Simulation summary

Q: What does r2SCAN+rVV10 give for substitutional Re on the Mo site next to Te vacancy in freestanding 2H-MoTe2 monolayer (remark: such values missed their lab check)?
A: The (+1/0) donor level above the valence band is 0.20 eV, the donor ionization energy (+1/0) is 0.97 eV, the charge-state transition energy E(+1/0) on the absolute vacuum scale is -4.87 eV, the acceptor ionization energy (0/−1) is 1.00 eV, the (0/−1) acceptor level below the conduction band is 0.18 eV and the charge-state transition energy E(0/-1) on the absolute vacuum scale is -4.08 eV.

Q: What does HSE06 + a hydrogenic model with r2SCAN's band mass give for Co in an interstitial position in β-MoSi2 (P6_222, No. 180) (remark: an unsure finite-size correction; a lower state may be missing; less sure for a partly filled d or f shell; this method missed its lab check)?
A: The acceptor ionization energy (0/−1) is 0.00 eV and the (0/−1) acceptor level below the conduction band is 0.54 eV.